Simulation summary

Ti(0001)/monolayer WSe2 contact / r2SCAN+rVV10 / unrelaxed work of separation 1.491 J/m² / spacing 2.388 Å / work function of the contact 4.659 eV / change of vacuum level on adding the sheet -0.455 eV
Y3Si5 on Si(110), with segregated Ba / r²SCAN / interface energy 0.60 J/m²